DFT results

| Formula | Functional | Remark | Result | experiment |
|---|---|---|---|---|
| Si(110)/NiSi2 interface | r²SCAN with HSE06 band edges | this method failed its lab check | n-type Schottky barrier 0.45 eV; p-type Schottky barrier 0.67 eV | NiSi2 on Si: Schottky barrier for electrons 0.65 eV (film, (100) face, n-type, epitaxial, 7-fold {111}A interface), Schottky barrier for holes 0.47 eV (single crystal, film, (111) face, p-type, epitaxial type A NiSi2, I-V) |
| GaN covered by Sm0.7Si0.3O1.65 | r²SCAN with hybrid band edges | a learned potential made the glass; 4f levels left out | valence-edge offset (hole barrier) 1.199 eV | - |
| BP(001)/SrGe interface | DFT-r2SCAN | - | γ_int 0.05 J/m^2 | - |
| P42/mnm MgF2(100) on I41/amd Mo2N(001) | r²SCAN+rVV10 | an idealized interface; this method failed its lab check | relaxed-ion interfacial 1/C -2.4 m²/F; relaxed-ion equivalent oxide thickness change ΔEOT -0.8 Å | - |